pristine ($\bar{1}$11) facet of m-ZrO$_{2}$, surface Zr atom (bonded to 6 O, and to O of the adsorbate; 1.3 Å below the adsorbate-free surface's top heavy atom) beside intact adsorbed H2O, coverage 0.75 per nm² by r2SCAN+rVV10 (remark: at best metastable, as a reacted form is lower) → distance from Zr to its nearest bonded O neighbour 2.10 Å, maximum Zr–O bond length 2.21 Å, zirconium–oxygen bond distance to the adsorbate 2.26 Å